Calculated properties

Rb3CuTiSe4 (space group P2/c, No. 13), temperature: 200 by Boltzmann equation in PET-OMAD, on a structure that the potential relaxed and DFT didn't -> coherence fraction κC/κL at 200 K (MLIP, BTE) 38 %, 4-phonon scattering normalised by total scattering for heat-transporting modes at 200 K (phonon Boltzmann equation, MLFF) 16 %, phonon mean free path at 50% cumulative lattice thermal conductivity at 200 K (BTE, machine-learning potential) 2.5 nm